Computed values

Task: estimate the r2SCAN+rVV10 result for the etch step (*Ge)3GeBr + HBr(g) → (*Ge)2GeBr2 + *GeH (HBr breaking the Ge-Ge back bond) on slab of Ge(111) whose top-layer atoms are each capped with one Br (supercell cross-section 1.25 nm²).
Answer: Ge-Br distance at the transition state (a bond that the reaction forms) 2.45 Å, Ge-H distance at the transition state (a bond that the reaction forms) 1.74 Å, scissile Br–H bond length in the transition structure 1.68 Å, scissile Ge–Ge bond length in the transition-state geometry 2.99 Å and transition-state imaginary frequency ν‡ (lower limit) 469 cm⁻¹